First-principles data

r²SCAN+rVV10 gives the (20-1) surface of Tl2ThTe3 (space group P21/m) a surface energy of 0.26 J/m².
r²SCAN+rVV10 gives the (110) face of La₃HfO (space group Pm-3m) (remark: perhaps lowered by a distortion) a surface energy of 1.25 J/m².